## Al3P2As (P3m1), -0.75% uniaxial strain along [1-100]
r²SCAN results
energy relative to the unstrained cell: 0.492 meV/atom
uniaxial stress, positive in tension: -0.985 GPa

## MgCdZn4Se2Te4 (C222), +1.2% shear strain between [100] and [010]
SevenNet-0+D3(BJ) (machine-learned potential) results
energy relative to the unstrained cell: 0.220 meV/atom
shear stress: 0.210 GPa